DFT results

a-LaAlO₃, reaction Al-O + NH3 → Al-NH2 + H-O of one molecule with one Al-O bond, reactant state with adjacent molecule, typical Al–O bond 1.76 Å, attacked Al with 4 O, leaving O bonded to 2 Al and 1 La, angles to the bond 120° and 134° | r2SCAN+rVV10 (remark: a learned potential made the glass; other bonds change too) | q_Bader(attacked Al): 2.48 e | QTAIM charge of the leaving O atom: -1.60 e | QTAIM charge of the molecule's N atom: -1.47 e | net Bader charge on the transferring H: 0.43 e